Computed values

When BaCaOS [R3m] is calculated with PBE, the volume is 22.9 Å³/atom. We ran MACE-MPA-0 (machine-learned potential) on AuBiP2O7 [C2] and found that its shear modulus (Hill average) is 20.07 GPa, its Young's modulus (Hill average) is 54.19 GPa, its Poisson's ratio (Hill average) is 0.350, its longitudinal speed of sound in a polycrystal is 3.841 km/s, its transverse speed of sound in a polycrystal is 1.845 km/s and its elastic Debye temperature is 251.3 K.